DFT results

crystal & space group & theory & remark & E_mix (ref. AlH₃ and GaH₃, both Fd-3m) [meV/atom] \\
\hline
orthorhombic ordered Al₀.₅Ga₀.₅H₃ & Imma, #74 & LDA (VWN) & doubtful: it includes the strain energy of another functional's geometry & 13.41 \\